{"compound": "FePtSbO₆", "space_group": "P-31c, no. 163", "system": "(0001) surface, outermost layer a half-occupied layer of Fe, subsurface 3 O", "method": "r²SCAN+U", "perpendicular relaxation of the outermost iron atoms away from the slab's central plane [Å]": -1.51}